Formula	Space group	Functional	Calculated energy band gap [eV]
Li$_{2}$PtAl$_{3}$O$_{6}$	No. 194	r2SCAN meta-GGA	0.00